Calculations on monoclinic CrCuTe₄ in P2/m ((100) biaxial strain, ε∥ = +3%, ε⊥ = 0) with PBEsol (remark: without LO-TO splitting) yield a highest zone-center phonon of 240 cm⁻¹.
With PET-OMat-S (machine-learned potential), we obtain for CaPtSn2Si in I4mm (remark: without LO-TO splitting) a highest zone-center phonon of 383 cm⁻¹.